First-principles data

Q: What does r2SCAN+rVV10 give for Y3Ge4(001) (Cmcm) on a WS2(0001) (P6_3/mmc) substrate?
A: The shortest interatomic distance across the interface is 2.87 Å and the interface dipole is -1.30 eV.

Task: estimate the r2SCAN+rVV10 result for Re(10-11) (P6_3/mmc) on an AgAuF4(101) (I4/mcm) substrate.
Answer: shortest interatomic distance across the interface 1.96 Å and interface dipole -2.14 eV

Task: estimate the r2SCAN+rVV10 result for P6/mmm LaGa2(10-12) on I-42m Cu2ZnSiTe4(001).
Answer: shortest interatomic distance across the interface 2.37 Å and interface dipole -1.57 eV

Q: What does r2SCAN+rVV10 give for ZnGeN2(010) (Pna2_1) on a SiO2(101) (P4_12_12) substrate?
A: The shortest interatomic distance across the interface is 1.72 Å.